## splitting of BHOC(CH3)(CHC(CH3)(O))* on Ru(10-15) into co-product adsorbates acetylacetonate (acac*) and BH*, acac: acetylacetonate
rev-vdW-DF2 results
remark: this method missed its lab check
activation barrier from the adsorbed reactant: 0.61 eV

## enolic acetylacetone (acacH) on clean Al(111), molecularly adsorbed at 0.91 per nm²
r2SCAN+rVV10 results
remark: this method missed its lab check
adsorption energy (negative if bound): -1.11 eV

## amorphous indium-zinc oxide (1:3 In:Zn), In atom (with a share of the trapped electrons; neighbours O at 2.17, 2.18, 2.18 and 2.28 Å; nearest metal Zn at 2.86 Å; 1.93 Å from the defect) at an O vacancy (charge 0; the missing O was bonded to 2 In and 2 Zn; nearest metals Zn at 1.6 Å, Zn at 1.8 Å, In at 1.9 Å, In at 2.8 Å and Zn at 2.9 Å)
r²SCAN results
remark: such values missed their lab check, which had only other elements; a learned potential made the glass
quadrupole coupling C_Q of ¹¹⁵In: -109 MHz
field-gradient asymmetry η: 0.84

## Si0.25Ge0.75(001) 2×1 surface with spectator H adatoms away from the reaction site, its in-plane lattice fixed to that of Si (−3.0% strain), reaction SiHCl3(g) → SiHCl2* + Cl* (dissociative adsorption) at the two atoms of one dimer (bare Si and bare Si), slab model with a 2.36 nm² lateral cell
r2SCAN+rVV10 results
remark: not checked against measurements; one random arrangement of the alloy
adsorption energy before reaction (negative if bound): -0.40 eV
reaction energy (from the separated reactants to the product): -2.42 eV

## the reaction Cu(dmap)2* → Cu(dmap)* + dmap* on Al-terminated θ-CuAl2(001) precovered with 15.9 Al per nm², 1.83 nm² cell, dmap: 1-dimethylamino-2-propoxide
harmonic transition-state theory on rev-vdW-DF2 results
remark: this method missed its lab check on clean surfaces' barriers; the surface itself rearranges; may be too fast, as any rise to the separated fragments isn't counted
log10 of the reaction probability per collision from the gas (300 °C): 0.0

## otherwise H-passivated Si(111) surface, reaction NH3(g) → NH2* + H* (dissociative adsorption) at two neighbouring top atoms (bare Si and bare Si), slab model with a 1.15 nm² lateral cell
r2SCAN+rVV10 results
zero-point correction to the activation barrier (from the adsorbed state): -0.18 eV
zero-point correction to the transition-state energy (relative to the separated reactants): -0.05 eV
zero-point correction to the adsorption energy before reaction: 0.14 eV
zero-point correction to the reaction energy (from the separated reactants to the product): -0.02 eV

## bare Mo(110) slab, reaction Ru(dmpd)2 → C14H21Ru* + H* (by C-H scission; Ru(dmpd)2 = bis(2,4-dimethylpentadienyl)ruthenium), 1.12 nm² of surface per supercell
r2SCAN+rVV10 results
remark: not checked against measurements
reaction energy (from the separated reactants to the adsorbed products, with the surface annealed): -6.17 eV

## 3C-CSi, C-site vanadium, charge state +3, off-site V (interstitial–vacancy-like), free-carrier scattering neglected, defect concentration 1×10²⁰ cm⁻³
PBEsol (partly with r2SCAN force constants) + T-matrix and Boltzmann transport results
remark: the same calculation in r2SCAN missed its lab check on dopants that give free carriers; the defect's scattering is probably a little low; may not be converged in the phonon mesh
lattice thermal conductivity at 300 K (free paths limited by boundaries to 20 nm): 23.8 W/(m K)
lattice thermal conductivity at 300 K (free paths limited by boundaries to 100 nm): 43.2 W/(m K)
lattice thermal conductivity at 300 K (free paths limited by boundaries to 1000 nm): 66.0 W/(m K)

## clean RuAl(110), O atom (bonded to W, and to Al and Ru of the surface) of intact adsorbed WOCl4, at a coverage of 1.00/nm²
r2SCAN ΔSCF on r2SCAN+rVV10 geometries results
remark: its lab check passed, but had no case like this; at best metastable, as a reacted form is lower
core-level O 1s binding energy (from the Fermi level, calibrated to one measured line): 530.79 eV

## low-density non-crystalline InGaZnO4 (mass density 5.24 g/cm³), O atom (neighbours Ga at 1.86 Å (which has 3 O), Zn at 1.87 Å (4 O), In at 2.06 Å (6 O); 2.84 Å from the defect) at an O vacancy (charge 0; the missing O was bonded to 1 In, 1 Ga and 1 Zn; nearest metals Ga at 1.4 Å, Zn at 1.8 Å, In at 2.2 Å, Zn at 3.0 Å and In at 3.5 Å)
HSE06 ΔSCF on r2SCAN geometries results
remark: not checked against measurements; a learned potential made the glass
core-level O 1s binding-energy shift (relative to its element's mean in the defect-free film): -0.46 eV

## fluorinated β-Ga2O3(010), with 2.9 terminal F and 8.7 bridging F per nm², surface O atom (bonded to 4 Ga; 2.9 Å below the surface's top heavy atom; one of 4 alike)
HSE06 ΔSCF on r2SCAN+rVV10 geometries results
remark: its lab check passed, but had no case like this; the surface is metastable, as it has a lower form
core-level O 1s binding energy (from the vacuum level, calibrated to one measured line): 538.19 eV
core-level O 1s binding-energy shift (relative to the substrate's own line): 0.28 eV

## one added water molecule (whole or as two hydroxyls) in amorphous In-Ga-Zn oxide (In:Ga:Zn = 1:3:6), at a site beside a void where it rests at charge 0 as two hydroxyls, with O bonded to Ga at 1.93 Å, Zn at 2.18 Å, In at 2.28 Å, and O bonded to Zn at 2.00 Å, Zn at 2.08 Å, Ga at 2.12 Å
DD-PBE0 results
remark: a learned potential made the glass; not checked against measurements, and a related check on crystals missed; one site in one model
energy as two hydroxyls less that as the whole molecule: -0.35 eV

## interface between SiO2 and Si(110), Si dangling bond (backed by three Si, a centre of the Pb family) near the interface, z = 0.9 Å into Si, with z = 0 at interface 2
HSE results
remark: one site in one model
net spin moment (charge state +1): 0.00 μB
length of the Si atom's shortest bond, to Si (charge state +1): 2.286 Å
intrinsic atomic orbital (IAO) charge of the Si atom (charge state +1): 0.14 e

## fluorinated α-phase Al2O3(0001) with 15.3 F per square nanometre, ligand transfer F* + SiHCl(CH3)2 → Cl* + SiHF(CH3)2, which hands Cl to a top Al atom (originally bonded to 3 O and 3 F), periodic surface cell, 1.37 nm² in area
ωB97M-V//r2SCAN+rVV10 results
remark: r2SCAN+rVV10 missed its lab check on barriers; a surface atom is also pulled from its site
activation barrier (from the adsorbed state): 2.71 eV
transition-state energy (relative to the separated reactants): 2.40 eV
reverse barrier (from the adsorbed products): 0.97 eV
overall barrier (largest rise from any state to a later one, desorption included): 2.71 eV

## aqueous [MoCl3(OH)(H2O)2] complex, triplet state, octahedral geometry
ωB97M-V/SMD//B3LYP-D4 with no outer waters results
intrinsic atomic orbital charge on Mo: 1.41 e
mean intrinsic atomic orbital charge per Cl ligand: -0.49 e
mean intrinsic atomic orbital charge per water ligand: 0.17 e
intrinsic atomic orbital charge on the hydroxide ligand: -0.28 e
intrinsic atomic orbital charge on the most positive H: 0.443 e
spin population on Mo: 1.86

## gaseous GeF4⁺, doublet, cation of: germanium tetrafluoride
ωB97X-D3(BJ) results
zero-point energy: 0.242 eV
lowest harmonic wavenumber: 146 cm-1
highest harmonic wavenumber: 906 cm-1